non-polar orthorhombic (Pbcn) HfO2 with Co on 3.12% of the cation sites and compensating vacancies on 1.56% of the O sites, stress-free, one quasi-random Hf31CoO63 cell; r2SCAN+rVV10; Bader charge of Co (average): 1.36 e; Bader charge of Hf (average): 2.73 e; Bader charge of O (average): -1.37 e